1. NiSb2 (space group Pa-3), (001) surface, 12.4 Å film: HSE12s density of states within about 0.2 eV of the Fermi level 0.278 states/eV per atom
2. Sc₅PBi₄ (space group Immm, orthorhombic): GGA-PBEsol formation energy -0.84 eV per atom
3. Cs₂BiF₆ (space group P3̄m1, trigonal): GGA-PBEsol volume 20.3 Å³ per atom
4. Hg2STe (space group I-42d), (110) surface, 6.6 Å film: PET-MAD-S 1.6 (machine-learned potential) surface energy 0.22 J/m²
5. chalcopyrite ZnGeAs₂ (space group I4̄2d, tetragonal): LDA (remark: doubtful: it includes the strain energy of another functional's geometry) formation energy -0.13 eV per atom; vs observed: formation enthalpy -0.19 eV/atom
6. Al₆AsP₅ (space group R3, rhombohedral): MS2 formation energy -0.73 eV per atom
7. Sc₆IrTe₂ (space group P31m, trigonal), Cl-for-Te substitution (Cl_Te), 1/12 substitution: r²SCAN density of states within about 0.4 eV of the Fermi level 0.867 states/eV per atom
8. Ag₂Cr₂SnS₆ (space group C2/m, monoclinic): GGA-PBEsol electron effective mass 0.80 electron masses
9. Fe₅Pt (space group R3̄m, rhombohedral): EAM (force field) (remark: not the ground state) lowest optical phonon at the zone centre (negative if imaginary) 56.23 cm⁻¹
10. InGa₃P₂As₂ (space group Cm, monoclinic), (010)-oriented surface, 8.0-Å-thick slab: BLYP+D3 ionization energy 4.81 eV
11. Ca₂Mg₂Cu (space group R3̄m, rhombohedral): r²SCAN density of states within about 0.2 eV of the Fermi level 0.484 states/eV per atom
12. TiSiO₄ (space group P4̄2₁m, tetragonal): MACE-MPA-0+D3(BJ) (machine-learned potential) volume 9.1 Å³ per atom
13. MnCo₂Si (space group P4/mmm, tetragonal): r²SCAN lattice constant a 3.900 Å, lattice constant c 2.881 Å
14. Mg5ZnGa6 (space group Immm), Al substituting for Mg (site 1 of 3), 1 in 15: HSE06 substitution energy 0.31 eV
15. Cd₃Zn₃S₂Se₄ (space group Cm, monoclinic), Hg-for-Zn substitution (Hg_Zn) (site 2 of 3), 1/9 substitution: LDA (remark: doubtful: it includes the strain energy of another functional's geometry) substitution energy 1.08 eV
16. TiNb3C2N2 (space group I4/mmm), (100) surface, 10.9 Å film: HSE06 work function 3.40 eV
17. PbS₂ (space group Pnnm, orthorhombic), (010)-oriented surface, 10.5-Å-thick slab: MS2 electron affinity 3.32 eV
18. La₂Pd₃Ga₄Sn (space group P4̄m2, tetragonal), neutral H interstitial (Hᵢ), 30-atom supercell, referenced to the pure elements: r2SCAN+D3(BJ)-ATM+SOC (remark: doubtful: it includes the strain energy of another functional's geometry) formation energy -0.12 eV
19. Mg2SeI2 (space group P-3m1), sheet, 3 layers: r²SCAN electron affinity 3.28 eV
20. Zr₂TiV₆Mn₃ (space group Immm, orthorhombic): r²SCAN bulk modulus 173 GPa
21. InGa₅N₅Sb (space group P3m1, trigonal), neutral Ga vacancy (V_Ga) (site 5 of 5), 36-atom supercell, referenced to the pure elements: r2SCAN+SOC formation energy 6.22 eV
22. Sr₂CaBN₃ (space group P4/mmm, tetragonal), (110)-oriented surface, 13.0-Å-thick slab: HSE06 computed smallest direct gap 1.627 eV
23. ZrMoSeTe₃ (space group P3m1, trigonal), Sb-for-Te substitution (Sb_Te) (site 3 of 3), 1/12 substitution: optB88-vdW substitution energy 1.27 eV
24. MgCdZn₂Te₄ (space group Pm, monoclinic), As-for-Te substitution (As_Te) (next to 1 Cd, 2 Mg and 1 Zn), doped with 6.25% arsenic: r2SCAN+D3(BJ)-ATM (remark: doubtful) net spin moment of the cell 0.500 μB, largest spin moment on one atom 0.099 μB
25. fluorite-type PtSn₂, Ca-for-Pt substitution (Ca_Pt), 1/8 substitution: GGA-PBEsol density of states within about 0.4 eV of the Fermi level 0.417 states/eV per atom
26. Zn₃GeTe₂F₆ (space group C2, monoclinic): HSE06 formation energy -1.86 eV per atom
27. MgSnF₆ (space group R3̄, rhombohedral), (112̄0)-oriented surface, 10.6-Å-thick slab: r²SCAN computed band gap 5.73 eV
28. LiCdPSe4 (space group I-4): GGA-PBEsol lowest optical phonon at the zone centre (negative if imaginary) 34.42 cm⁻¹
29. Hf4Zr2AlAs2 (space group Amm2): r²SCAN transverse speed of sound in a polycrystal 2.649 km/s, elastic Debye temperature 324.5 K
30. Cd₅S₂Se₂Te (space group Cm, monoclinic): Stillinger-Weber (force field) lowest optical phonon at the zone centre (negative if imaginary) 59.26 cm⁻¹
31. BaAg2BiAs (space group P4/nmm): r²SCAN density of states within about 0.4 eV of the Fermi level 0.254 states/eV per atom
32. YCu₃Ga₂ (space group P6₃/mmc, hexagonal), (101̄0)-oriented surface, 3.5-Å-thick slab: r²SCAN computed band gap 0.00 eV